The reaction O-Ta(NMe2)4* → O-TaH(NMe2)3* + MeN=CH2 (β-hydride elimination; following O-H* + Ta(NMe2)5 → O-Ta(NMe2)4* + HNMe2; the grafted Ta is bonded to one O of the surface) on α-cristobalite SiO2(101) with 4.9 single silanols per nm² (1.63 nm² cell) was studied in r2SCAN+rVV10, where its reaction-induced change in the cell's outward surface dipole, with any gaseous byproduct removed, relative to the surface before the step equals 0.03 e Å.
Within r2SCAN+rVV10, the etch step (*Si)2(*SiH)SiI + HI(g) → (*Si)(*SiH)SiI2 + *SiH (HI breaking the Si-Si back bond) on Si(100)-(2×1), with one H on each dimer atom (1.18 nm² cell) is found to have a Δμ_⊥ per cell (initial surface → TS, outward positive) of -0.38 e Å, a charge q on the reacting I at the TS geometry by Hirshfeld partitioning of -0.16 e, a charge q on the reacting H at the TS geometry by Hirshfeld partitioning of -0.04 e and a change in surface-normal dipole per cell with products adsorbed vs. the pre-reaction surface (outward positive) of -0.26 e Å.
Within r2SCAN+rVV10, the etch step *AlF + HF(g) → *AlF-F + H (on 1 O), where F is shared with Al (HF splitting its H-F bond; once the site has reacted with 1 HF) on bare α-Al2O3(1-102) (1.22 nm² cell) is found to have a Δμ per cell along the outward normal (final minus initial surface, any gaseous product removed) of 0.15 e Å.
The etch step (*Ge)2(*GeH)Ge(SH) + HBr(g) → (*Ge)2(*GeH)GeBr + H2S(g) (HBr replacing SH) on Ge(100)-2×1 with each dimer capped by one SH and one H and all SH aligned along one side of the row (at the Ge whose 2.27 Å bond ruptures, initially bound to S at 2.27 Å and to Ge at 2.45, 2.46 and 2.51 Å, lateral cell area 1.28 nm²) was studied in r2SCAN+rVV10, where its Δμ_⊥ per cell (initial surface → TS, outward positive) equals 0.07 e Å, its charge q on the reacting Ge at the TS geometry by Hirshfeld partitioning equals 0.10 e, its charge q on the reacting S at the TS geometry by Hirshfeld partitioning equals 0.08 e, its charge q on the reacting Br at the TS geometry by Hirshfeld partitioning equals -0.23 e, its charge q on the reacting H at the TS geometry by Hirshfeld partitioning equals 0.06 e and its Δμ per cell along the outward normal (final minus initial surface, any gaseous product removed) equals -0.04 e Å.